With r2SCAN meta-GGA, we obtain for GeSb (Pmna) an electronic DOS in a window of about ±0.4 eV centered on the Fermi energy of 0.426 states/eV per atom. Calculations on NbHfPt2Se8 (niobium hafnium platinum selenide) (C2/m) with r2SCAN+rVV10 yield an electronic DOS in a window of about ±0.4 eV centered on the Fermi energy of 0.265 states/eV per atom. Calculations on FeNi9Cu2 intermetallic (P4/mmm) (uniaxial strain ε = -1.2% along [001]) with DFT (PBEsol) yield an electronic DOS in a window of about ±0.4 eV centered on the Fermi energy of 1.177 states/eV per atom, a spin polarization P close to the Fermi level of -49.45 %, a largest atomic spin magnetic moment of 2.713 μ_B, a strain energy per atom of 0.705 meV atom⁻¹ and a stress along the uniaxial loading direction (positive for tension) of -1.786 GPa. With HSE06 hybrid DFT, we obtain for Zr5Se8Te2 (P3m1) ((0001) in-plane biaxial strain of -3%, no out-of-plane cell relaxation) an electronic DOS in a window of about ±0.4 eV centered on the Fermi energy of 0.160 states/eV per atom. Calculations on FeRh2In intermetallic (P4/mmm) (ordered P4/mmm structure with 33% unlike-atom pairs) with DFT (PBEsol) yield an electronic DOS in a window of about ±0.4 eV centered on the Fermi energy of 0.826 states/eV per atom, a spin polarization P close to the Fermi level of -64.43 %, a largest atomic spin magnetic moment of 3.168 μ_B, a magnetocrystalline anisotropy energy (positive for an easy axis) of -0.156 meV atom⁻¹, a MAE density (easy axis if positive) of -1.715 MJ/m³ and an orbital moment of the most magnetic element of 0.052 μ_B. Calculations on Pt5Ni intermetallic (P4/mmm) (AFM stacking of FM (110) layers) with r2SCAN meta-GGA yield an electronic DOS in a window of about ±0.4 eV centered on the Fermi energy of 1.267 states/eV per atom and a largest atomic spin magnetic moment of 0.996 μ_B. With HSE12s, we obtain for ZrNbSe3Te (Pm) (+1.5% (001) biaxial strain) an electronic DOS in a window of about ±0.4 eV centered on the Fermi energy of 0.449 states/eV per atom. With r2SCAN meta-GGA, we obtain for Sc2Co3Ir3B4 (scandium cobalt iridium boride) (P6/mmm) ([1-100], [0001] shear strain component = +2.25%) an electronic DOS in a window of about ±0.4 eV centered on the Fermi energy of 0.401 states/eV per atom, a spin polarization P close to the Fermi level of 19.78 %, a largest atomic spin magnetic moment of 0.731 μ_B, a strain energy per atom of 2.546 meV atom⁻¹ and a stress in shear of 3.096 GPa. With r2SCAN meta-GGA, we obtain for Pd3Pt9Al4 intermetallic (Amm2) an electronic DOS in a window of about ±0.4 eV centered on the Fermi energy of 0.546 states/eV per atom. Calculations on TiVO4 (titanium vanadium oxide) (Pmc21) with DFT (PBEsol) yield an electronic DOS in a window of about ±0.4 eV centered on the Fermi energy of 0.424 states/eV per atom, a spin polarization P close to the Fermi level of 77.01 %, a shear modulus (VRH average) of 53.45 GPa, a VRH-averaged elastic modulus E of 132.3 GPa, a largest atomic spin magnetic moment of 0.766 μ_B and a νH of 0.237. With HSE06 hybrid DFT, we obtain for V2CrIr9 intermetallic (P4/mmm) an electronic DOS in a window of about ±0.4 eV centered on the Fermi energy of 0.474 states/eV per atom, a spin polarization P close to the Fermi level of 34.24 % and a largest atomic spin magnetic moment of 2.993 μ_B. With HSE06 hybrid DFT, we obtain for TaNb3Au8 intermetallic (Immm) an electronic DOS in a window of about ±0.4 eV centered on the Fermi energy of 0.240 states/eV per atom. Calculations on Te3As4 (R-3m) (uniaxial strain ε = +3% along [0001]) with HSE06+D3(BJ) (remark: doubtful: the k-mesh, or the interpolation on it, may be too coarse) yield an electronic DOS in a window of about ±0.4 eV centered on the Fermi energy of 0.155 states/eV per atom. Calculations on Ta2TiGe3C6 (P3m1) with HSE06 hybrid DFT yield an electronic DOS in a window of about ±0.4 eV centered on the Fermi energy of 0.245 states/eV per atom. Calculations on Cr2NiCu (P4/mmm) with DFT (PBEsol) yield an electronic DOS in a window of about ±0.4 eV centered on the Fermi energy of 1.047 states/eV per atom and a largest atomic spin magnetic moment of 1.378 μ_B. Calculations on Ge5Se7 (C2/m) with r2SCAN-L (remark: doubtful) yield an electronic DOS in a window of about ±0.4 eV centered on the Fermi energy of 0.268 states/eV per atom. With HSE06 hybrid DFT, we obtain for HfZrTa4Mo2C6 (Pm) (+1.5% (010) biaxial strain) an electronic DOS in a window of about ±0.4 eV centered on the Fermi energy of 0.177 states/eV per atom, a strain energy per atom of 10.18 meV atom⁻¹ and an average in-plane stress (σxx + σyy)/2 (tensile > 0) of 8.631 GPa. With HSE06 hybrid DFT, we obtain for Cu2GeTe3 (Cm) (Cm configuration) an electronic DOS in a window of about ±0.4 eV centered on the Fermi energy of 0.270 states/eV per atom. Calculations on In2B4P3Sb3 (P3m1) with DFT (PBEsol) yield an electronic DOS in a window of about ±0.4 eV centered on the Fermi energy of 0.208 states/eV per atom. Calculations on Mg3WAu12 intermetallic (P4/mmm) (cell parameters taken from Mg3WPt12) with r2SCAN meta-GGA yield an electronic DOS in a window of about ±0.4 eV centered on the Fermi energy of 0.541 states/eV per atom. Calculations on Cu2HgGeTe4 (Ama2) with DFT-LDA yield an electronic DOS in a window of about ±0.4 eV centered on the Fermi energy of 0.408 states/eV per atom. With vdW-DF2, we obtain for Hf2TiIrO8 (C2/m) (-3% biaxial strain in the (001) plane) an electronic DOS in a window of about ±0.4 eV centered on the Fermi energy of 0.355 states/eV per atom, a spin polarization P close to the Fermi level of -38.19 % and a largest atomic spin magnetic moment of 0.597 μ_B. With DFT (PBEsol), we obtain for Ta4Ru2NiAl9 (P4mm) (-3% biaxial strain in the (001) plane) an electronic DOS in a window of about ±0.4 eV centered on the Fermi energy of 0.626 states/eV per atom, a strain energy per atom of 17.16 meV atom⁻¹ and an average in-plane stress (σxx + σyy)/2 (tensile > 0) of -6.453 GPa. Calculations on NbPt3S8 (niobium platinum sulfide) (P-3m1) with GFN1-xTB (tight binding) (remark: doubtful: it relaxed to a cell whose proportions differ from the given one's by over 8%) yield an electronic DOS in a window of about ±0.4 eV centered on the Fermi energy of 0.610 states/eV per atom.